Simulation summary

Sn<sub>4</sub>Zn<sub>4</sub>Te<sub>7</sub>Se (space group Cm) by rev-vdW-DF2 (remark: doubtful: the k-mesh, or the interpolation on it, may be too coarse) => reflectance at 589 nm 54.57 %, refractive index at 589 nm 3.411, extinction coefficient at 589 nm 3.252
TiSi (space group C2/c) by r2SCAN => lattice constant a 3.509 Å, lattice constant b 9.357 Å, lattice constant c 3.594 Å, density 4.275 g/cm³, mean distance to the nearest neighbour 2.464 Å, mean distance from Ti to its 7 nearest neighbours 2.624 Å; vs experimental value: TiSi (orthorhombic, Pnma): density = 4.34 g/cm³ (printed as specific gravity)
YAP (YAlO<sub>3</sub>), H at the O position (5-fold site), 8.33% H doping by PBEsol => net spin moment of the cell 1 μB, largest spin moment on one atom 0.110 μB
IrIn (100) (space group C2/m), 17.4 Å thick film by PET-MAD-S 1.6 (machine-learned potential) (remark: doubtful: the cells may differ in a second way, such as a distortion that only some of them made, so their differences needn't come from the stated change) => surface energy 1.68 J/m²
Rh3CuAl2 (space group P4/mmm), neutral Cu-on-Rh antisite (8-fold site), 24-atom cell by r2SCAN => mean outward shift of the defect site's first shell of neighbours -0.011 Å, largest shift of a host atom 0.066 Å
Zr<sub>6</sub>RhSn (space group Pm-3), neutral Rh vacancy, 32-atom supercell, referenced to the pure elements by PET-OMat-S (machine-learned potential) => formation energy 3.33 eV
Pb<sub>3</sub>SSe<sub>2</sub> (space group C2/c) by PBEsol => lowest optical phonon at the zone centre (negative if imaginary) 34.92 cm⁻¹
Cu<sub>2</sub>Ti<sub>3</sub>CrS<sub>8</sub> (space group R-3m), neutral Cu-on-Ti antisite, simulation box of 28 atoms by HSE06 (remark: not the ground state) => density of states within about 0.4 eV of the Fermi level 0.144 states/eV per atom, largest spin moment on one atom 2.910 μB
low-temperature CrI<sub>3</sub> by vdW-DF2 => magnetic moment 0.75 μB per atom; vs experimental value: saturation moment per atom = 0.775 μB (BiI3 type)
Hf4ZnAlN2 (space group P-6m2) by PET-OMat-S (machine-learned potential) => volume 15.8 Å³ per atom
CuTiGe (11-20) (space group P6<sub>3</sub>mc), 6.1 Å thick film by r2SCAN+SOC => density of states within about 0.2 eV of the Fermi level 0.738 states/eV per atom
CrZrCN (space group R3m) by HSE06 (remark: not the ground state) => calculated band gap 0.00 eV
alpha-UO<sub>3</sub> (10-10) (space group P-3m1), 9.8 Å thick film by r2SCAN => electron affinity 5.77 eV
LiSc2BiO6 (space group R3) by r2SCAN+D3(BJ) => formation energy -2.59 eV per atom
In<sub>2</sub>Al<sub>3</sub>P<sub>5</sub> (100) (space group C2), 13.3 Å thick film by MACE-MPA-0 (machine-learned potential) => surface energy 0.96 J/m²
TaPd<sub>7</sub> (space group C2/m), neutral Pd vacancy (next to 8 Pd and 4 Ta), simulation box of 32 atoms by r2SCAN+SOC => density of states within about 0.4 eV of the Fermi level 0.521 states/eV per atom
Ba3La4O9 (space group R3) by DSH => calculated band gap 5.59 eV
CaRh<sub>2</sub>GaSi (100) (space group I4mm), 4.1 Å thick film by r2SCAN+D3(BJ) => density of states within about 0.2 eV of the Fermi level 0.713 states/eV per atom
Zn5Cd3S8 (space group Cm) by PBEsol => mean distance from Zn to its 4 nearest neighbours 2.338 Å, mean distance from Cd to its 4 nearest neighbours 2.503 Å
TaW3 (space group P4/mmm), Nb substituting for W (next to 8 W), 1 in 24 by HSE06 (remark: doubtful: it includes the strain energy of another functional's geometry) => substitution energy -0.01 eV
rock salt MgSe, Hf at the Mg position, 1 out of 16 by WC (remark: doubtful: the moment doesn't fit the electron count, so bands are partly filled on this k-mesh) => net spin moment of the cell 1.728 μB, largest spin moment on one atom 0.989 μB
CaScPt<sub>2</sub>Al (space group I-4m2) by vdW-DF-cx => density of states within about 0.4 eV of the Fermi level 0.565 states/eV per atom
ZrTiN (space group C2/m) by vdW-DF-C09 (remark: doubtful: it includes the strain energy of another functional's geometry) => formation energy -1.55 eV per atom
InAlPSb (space group P21/m), neutral In-on-Al antisite, 32-atom cell, from the pure elements by HSE06 (remark: doubtful: it includes the strain energy of another functional's geometry) => formation energy 0.81 eV